Calculated properties

[PBEsol] Co, (0001) film, about 10 Å thick, with Cu for the outermost Co: mean distance to the nearest neighbour = 2.442 Å, height between the outermost atoms = 8.145 Å, distance from a replaced site to the nearest atom of the rest of the film = 2.524 Å
[PBEsol] HfSnS4 (Imma), (110) surface, 7.7 Å film: mean distance to the nearest neighbour = 2.439 Å, distance between the film's outermost nuclei = 5.891 Å, shortest distance between two atoms = 2.399 Å
[PBEsol] Al2As2BSb (#44), (100) surface, 5.8 Å film: mean distance to the nearest neighbour = 2.233 Å, distance between the film's outermost nuclei = 4.365 Å, shortest distance between two atoms = 2.024 Å
[LDA] AuSn2 (#225), (111) surface, 15.3 Å film: mean distance to the nearest neighbour = 2.844 Å, distance between the film's outermost nuclei = 13.22 Å, shortest distance between two atoms = 2.821 Å